First-principles data

When Mo(CO)6 adsorbed on a full inhibitor layer of 2,2,6,6-tetramethyl-3,5-heptanedione (enol) (bound by Hthd + NH2* → C11H19O2* + NH3; 1.7 per nm²), less one molecule per cell, on amorphous Si3N4 with 4.3 NH2 and 4.3 NH per nm² (1.16 nm² cell) is calculated with transition-state theory on r2SCAN+rVV10 (remark: not checked against measurements; one patch of a glass that a learned potential made; the reference layer relaxed to a lower form; the slab has a lower form; with estimated vibrations), the Arrhenius E_des for intact molecular desorption at 250 °C is 0.55 eV, the log10 of the desorption prefactor of the molecularly adsorbed species in s⁻¹ at 250 °C is 16.4, the log10 of the rate constant for non-dissociative desorption in s⁻¹ at 150 °C is 9.9, the log10 of the rate constant for non-dissociative desorption in s⁻¹ at 250 °C is 11.2 and the log10 of the rate constant for non-dissociative desorption in s⁻¹ at 350 °C is 12.0.
When MoCl5 adsorbed on a full inhibitor layer of trimethoxy(phenyl)silane (bound by SiPh(OMe)3 → SiC9H13O3* + ½ H2; 1.3 per nm²) on pristine W(110) (supercell area of 1.48 nm²) is calculated with transition-state theory on r2SCAN+rVV10 (remark: not checked against measurements; with estimated vibrations), the Arrhenius E_des for intact molecular desorption at 400 °C is 3.72 eV, the log10 of the desorption prefactor of the molecularly adsorbed species in s⁻¹ at 400 °C is 18.7, the log10 of the rate constant for non-dissociative desorption in s⁻¹ at 250 °C is -17.2, the log10 of the rate constant for non-dissociative desorption in s⁻¹ at 400 °C is -9.2 and the log10 of the rate constant for non-dissociative desorption in s⁻¹ at 550 °C is -4.1.